DFT results

According to GGA-PBEsol, cubic NbNi5 (F-43m, #216) has a lowest optical phonon at the zone centre (negative if imaginary) of 97.48 cm⁻¹.
At the HSE03 level, rhombohedral MgCd2ZnTe4 (R3m, #160) shows a lowest optical phonon at the zone centre (negative if imaginary) of 25.99 cm⁻¹.
At the SevenNet-0 (machine-learned potential) level, rhombohedral zinc zirconate (ZnZrO3) (R-3, #148) shows a lowest optical phonon at the zone centre (negative if imaginary) of 110.0 cm⁻¹.
According to vdW-DF3-opt2, ScRh3 (Pm-3m) has a lowest optical phonon at the zone centre (negative if imaginary) of 153.2 cm⁻¹.
According to PET-OMat-S (machine-learned potential), monoclinic Sr3Ca3Pt3Ag2Au (C2, #5) (ε_biax = +2.4% in the (100) plane, all other strains zero) has a lowest optical phonon at the zone centre (negative if imaginary) of 44.10 cm⁻¹.
According to GFN1-xTB (tight binding), tetragonal titanium(IV) sulfide (TiS2) (P4_2/mnm, #136) (remark: doubtful: it relaxed to a cell whose proportions differ from the given one's by over 8%) has a lowest optical phonon at the zone centre (negative if imaginary) of 34.23 cm⁻¹.
At the r²SCAN+D3(BJ) level, As2Se3 (C2/m) (-1.5% uniaxial strain along [010]) shows a lowest optical phonon at the zone centre (negative if imaginary) of 44.12 cm⁻¹.
At the r²SCAN level, cubic ZrRuFeSn (F-43m, #216) (uniaxial strain ε = +0.8% along [110]) shows a lowest optical phonon at the zone centre (negative if imaginary) of 189.4 cm⁻¹.
At the MACE-MPA-0 (machine-learned potential) level, tetragonal NiMgZn5 (P4/mmm, #123) shows a lowest optical phonon at the zone centre (negative if imaginary) of 67.06 cm⁻¹.
At the GGA-PBEsol level, Hf2ZnCu (P4/mmm) shows a lowest optical phonon at the zone centre (negative if imaginary) of 92.94 cm⁻¹.
According to MACE-MPA-0 (machine-learned potential), K2NbRuO6 (P4/mmm) has a lowest optical phonon at the zone centre (negative if imaginary) of 19.28 cm⁻¹.
At the HSE level, tetragonal Nb2Pt (I4/mcm, #140) (at a pressure of 9 GPa) shows a lowest optical phonon at the zone centre (negative if imaginary) of 97.16 cm⁻¹.
According to PET-OMat-S (machine-learned potential), orthorhombic NbZr3CN3 (Pmm2, #25) has a lowest optical phonon at the zone centre (negative if imaginary) of 116.6 cm⁻¹.
According to GGA-PBEsol, hexagonal Zr3Ti3Zn2Si (P-62m, #189) has a lowest optical phonon at the zone centre (negative if imaginary) of 98.76 cm⁻¹.
According to GGA-PBEsol, tetragonal TiZrSn2As2 (P4mm, #99) has a lowest optical phonon at the zone centre (negative if imaginary) of 23.64 cm⁻¹.
At the MACE-MPA-0 (machine-learned potential) level, tetragonal MgNiO2 (I4_1/amd, #141) (remark: not the ground state) shows a lowest optical phonon at the zone centre (negative if imaginary) of 172.1 cm⁻¹.
According to GGA-PBEsol, Ta2VSi2Ge (Cmmm) has a lowest optical phonon at the zone centre (negative if imaginary) of -99.23 cm⁻¹.
At the r²SCAN level, Na2GeMoN4 (I-4) (+1.6% uniaxial strain along [001]) shows a lowest optical phonon at the zone centre (negative if imaginary) of 132.6 cm⁻¹, a mean electronic relative permittivity of 5.203, a long-wavelength refractive index (mean over directions) of 2.281 and a birefringence (extraordinary less ordinary index) of 0.047.
According to GGA-PBEsol, tetragonal Cr4Ru (I4/m, #87) (under biaxial strain of -2% in the (001) plane) has a lowest optical phonon at the zone centre (negative if imaginary) of 170.8 cm⁻¹.
At the HISS level, cubic La3CoSb (Pm-3m, #221) shows a lowest optical phonon at the zone centre (negative if imaginary) of 66.06 cm⁻¹.
According to GGA-PBEsol, monoclinic Cs3KRb2Au3Br3 (Cm, #8) (using the Cs3KRb2Au3Cl3 cell parameters) has a lowest optical phonon at the zone centre (negative if imaginary) of 26.79 cm⁻¹, a mean electronic relative permittivity of 3.417 and a long-wavelength refractive index (mean over directions) of 1.849.
At the DFT-LDA level, tetragonal V2Te (P4/nmm, #129) shows a lowest optical phonon at the zone centre (negative if imaginary) of 25.32 cm⁻¹.
At the HSE level, orthorhombic YGa3N4 (Pmm2, #25) shows a lowest optical phonon at the zone centre (negative if imaginary) of 115.4 cm⁻¹.
At the PET-OMAD-S (machine-learned potential) level, tetragonal ordered Hf1.5Ti0.5Rh (P4mm, #99) (under biaxial strain of -0.75% in the (001) plane) shows a lowest optical phonon at the zone centre (negative if imaginary) of 65.47 cm⁻¹.